Hf3Si3N8 [Pm] by PBEsol (remark: doubtful) => hole mass (harmonic mean over directions) 1.429 m_e
Hf2ZrSn3N8 [P1], neutral vacancy on the N sublattice (V_N) (site 5 of 8), cell size N_atoms = 28 by PBEsol => mean outward shift of the defect site's first shell of neighbours -0.150 Å, largest shift of a host atom 0.213 Å